Simulation summary

Compound	Method	Remark	Result
surface reaction Si3H8_ads → SiH3SiH2_ads + SiH3_ads on tetragonal MoSi2(112), Si termination	rev-vdW-DF2	-	Si-Si distance in the transition state (breaking bond) 2.58 Å; magnitude of the transition state's imaginary frequency (rigid slab) 167 cm-1; net Bader charge on the adsorbate in the transition state 0.01 e; zero-point correction to the forward barrier -0.03 eV
decomposition of surface-bound SiH3SiH2SiH2 to SiH2SiH2* and SiH3* on Ru/Si-terminated CsCl-type RuSi (110)	rev-vdW-DF2	the saddle has no imaginary mode on a rigid slab; an earlier saddle may be higher; further bonds break past the saddle	Si-Si distance in the transition state (breaking bond) 4.24 Å; net Bader charge on the adsorbate in the transition state 0.15 e; zero-point correction to the forward barrier -0.09 eV
the reaction SiH2SiH2* → 2 SiH2* on Si-terminated TiSi(210) (axes b < c < a)	rev-vdW-DF2	the saddle has no imaginary mode on a rigid slab	Si-Si distance in the transition state (breaking bond) 3.53 Å; net Bader charge on the adsorbate in the transition state -0.77 e; zero-point correction to the forward barrier -0.04 eV
reaction SiH3SiH2SiH2* → SiH2SiH2* + SiH3* on Si/Ti-terminated C54-TiSi2(131) (axes a < b < c)	rev-vdW-DF2	the path may not begin at the reactant's pose	Si-Si distance in the transition state (breaking bond) 2.75 Å; magnitude of the transition state's imaginary frequency (rigid slab) 174 cm-1; net Bader charge on the adsorbate in the transition state -0.84 e; zero-point correction to the forward barrier -0.02 eV